* dried amorphous SiO2, with strained, exposed Si and 1.4 free OH per nm², reaction GeH4 → GeH3* + H* (opening one of the surface's Si-O bonds), 1.45 nm² cell: rev-vdW-DF2//r²SCAN+rVV10 (remark: r2SCAN+rVV10 missed its lab check on barriers; one patch of a glass that a learned potential made; the slab has a lower form) activation barrier from the adsorbed state 0.55 eV, transition-state energy relative to the separated reactants 0.27 eV
* Si(110), with one H on each top Si atom, etch step (*Si)(*SiH)2SiH + MeOH(g) → (*Si)(*SiH)2Si(OCH3) + H2(g) (MeOH replacing H), 1.25 nm² cell: HSE06-D3(BJ)//r²SCAN+rVV10 (remark: r2SCAN+rVV10 missed its lab check on barriers) activation energy from the adsorbed state 1.60 eV, transition-state energy relative to the separated reactants 1.39 eV, backward activation energy E$_a$,b (adsorbed products as reference) 2.02 eV, overall activation barrier including desorption (largest uphill energy difference from any state to a later one) 1.60 eV